First-principles data

At the r²SCAN level, the barium tin niobium oxide BaSnNb₂O₈ in C2/m shows a band-gap shift per unit pressure of 9.9 meV/GPa, a calculated hydrostatic deformation potential of the gap (dE_g/dlnV) of -0.30 eV and an incompressibility K of 30.2 GPa.

At the r²SCAN+rVV10 level, C₈H₈Cu₃Na₂O₁₆ in P-1 shows a band-gap shift per unit pressure of 25.4 meV/GPa, a calculated hydrostatic deformation potential of the gap (dE_g/dlnV) of -0.43 eV, a calculated hydrostatic deformation potential of the lowest direct gap (dE/d ln V) of -0.40 eV, a relative change in magnetic moment per unit volumetric strain, (dM/M)/(dV/V) of 0.04 and an incompressibility K of 16.7 GPa.

At the r²SCAN level, the aluminum vanadium oxide AlVO₄ in C2/m shows a band-gap shift per unit pressure of -4.3 meV/GPa, a calculated hydrostatic deformation potential of the gap (dE_g/dlnV) of 0.73 eV, a calculated hydrostatic deformation potential of the lowest direct gap (dE/d ln V) of 0.39 eV and an incompressibility K of 169 GPa.

At the r²SCAN level, CsReF8 in P4/nmm shows a band-gap shift per unit pressure of -1.3 meV/GPa, a calculated hydrostatic deformation potential of the gap (dE_g/dlnV) of 0.02 eV, a calculated hydrostatic deformation potential of the lowest direct gap (dE/d ln V) of -0.06 eV and an incompressibility K of 15.4 GPa.

According to r²SCAN+rVV10, InSb₃Se₆ in P2₁/m has a band-gap shift per unit pressure of 7.3 meV/GPa, a calculated hydrostatic deformation potential of the gap (dE_g/dlnV) of -0.18 eV, a calculated hydrostatic deformation potential of the lowest direct gap (dE/d ln V) of -0.18 eV and an incompressibility K of 25.1 GPa.

According to r²SCAN, the strontium indium fluoride SrInF₅ in C2/c has a band-gap shift per unit pressure of 55.7 meV/GPa, a calculated hydrostatic deformation potential of the gap (dE_g/dlnV) of -5.23 eV, a calculated hydrostatic deformation potential of the lowest direct gap (dE/d ln V) of -5.23 eV and an incompressibility K of 93.9 GPa.

At the r²SCAN level, the silver copper gallium selenide AgCuGa₂Se₄ in I-4 shows a band-gap shift per unit pressure of 59.8 meV/GPa, a calculated hydrostatic deformation potential of the gap (dE_g/dlnV) of -3.81 eV, a calculated hydrostatic deformation potential of the lowest direct gap (dE/d ln V) of -3.81 eV and an incompressibility K of 63.7 GPa.

At the r²SCAN level, the copper indium fluoride CuIn₂F₈ in C2/m shows a band-gap shift per unit pressure of -15.2 meV/GPa, a calculated hydrostatic deformation potential of the gap (dE_g/dlnV) of 0.91 eV, a calculated hydrostatic deformation potential of the lowest direct gap (dE/d ln V) of 0.99 eV, a relative change in magnetic moment per unit volumetric strain, (dM/M)/(dV/V) of -0.01 and an incompressibility K of 59.5 GPa.

At the r²SCAN level, the lead chromium protactinium oxide PbCrPa₂O₈ in Cmmm shows a band-gap shift per unit pressure of -4.1 meV/GPa, a calculated hydrostatic deformation potential of the gap (dE_g/dlnV) of 0.60 eV, a calculated hydrostatic deformation potential of the lowest direct gap (dE/d ln V) of 0.03 eV, a relative change in magnetic moment per unit volumetric strain, (dM/M)/(dV/V) of 0.05 and an incompressibility K of 145 GPa.

At the r²SCAN+rVV10 level, α-ThCl₄ shows a band-gap shift per unit pressure of 12.5 meV/GPa, a calculated hydrostatic deformation potential of the gap (dE_g/dlnV) of -0.36 eV, a calculated hydrostatic deformation potential of the lowest direct gap (dE/d ln V) of -0.40 eV and an incompressibility K of 28.5 GPa.

According to r²SCAN, Cu2ZnSnSe2S2 in Fmm2 has a band-gap shift per unit pressure of 32.0 meV/GPa, a calculated hydrostatic deformation potential of the gap (dE_g/dlnV) of -2.24 eV, a calculated hydrostatic deformation potential of the lowest direct gap (dE/d ln V) of -2.24 eV and an incompressibility K of 70.2 GPa.

At the r²SCAN+U level, Ni2ZrSnO6 in R3 shows a band-gap shift per unit pressure of 16.9 meV/GPa, a calculated hydrostatic deformation potential of the gap (dE_g/dlnV) of -3.20 eV, a calculated hydrostatic deformation potential of the lowest direct gap (dE/d ln V) of -3.39 eV, a relative change in magnetic moment per unit volumetric strain, (dM/M)/(dV/V) of 0.10 and an incompressibility K of 190 GPa.

According to r²SCAN, intermetallic LaNbPt₂Sn₂ in Pmn2₁ has a band-gap shift per unit pressure of -2.1 meV/GPa, a calculated hydrostatic deformation potential of the gap (dE_g/dlnV) of 0.24 eV, a calculated hydrostatic deformation potential of the lowest direct gap (dE/d ln V) of 0.04 eV and an incompressibility K of 112 GPa.

According to r²SCAN, the calcium titanium nitride CaTiN₂ in Pmmn has a band-gap shift per unit pressure of -20.2 meV/GPa, a calculated hydrostatic deformation potential of the gap (dE_g/dlnV) of 2.43 eV, a calculated hydrostatic deformation potential of the lowest direct gap (dE/d ln V) of 2.43 eV and an incompressibility K of 121 GPa.

According to r²SCAN, EuSrH₂Cl₂ in P4mm has a band-gap shift per unit pressure of -62.0 meV/GPa, a calculated hydrostatic deformation potential of the gap (dE_g/dlnV) of 2.71 eV, a calculated hydrostatic deformation potential of the lowest direct gap (dE/d ln V) of 2.55 eV, a relative change in magnetic moment per unit volumetric strain, (dM/M)/(dV/V) of 0.00 and an incompressibility K of 43.8 GPa.

At the r²SCAN level, the barium silver indium fluoride BaAgInF₆ in P312 shows a band-gap shift per unit pressure of -22.0 meV/GPa, a calculated hydrostatic deformation potential of the gap (dE_g/dlnV) of 1.05 eV, a calculated hydrostatic deformation potential of the lowest direct gap (dE/d ln V) of 0.87 eV and an incompressibility K of 47.7 GPa.